DFT results

Q: What does DFT-LDA give for CIN (#160)?
A: The theoretical band-gap energy is 4.00 eV.

Task: estimate the rev-vdW-DF2 result for HfTaSe4 (P-3m1).
Answer: density of electronic states g(E) within roughly 0.2 eV on either side of the Fermi level 0.418 states/eV per atom

Task: estimate the r²SCAN result for CaCuBi (Pnma) (remark: doubtful: it relaxed to a cell whose proportions differ from the given one's by over 8%).
Answer: E_form -0.58 eV per atom

Task: estimate the HSE result for CsVAs2S7 (#5) (remark: doubtful: it includes the strain energy of another functional's geometry).
Answer: E_form -0.57 eV per atom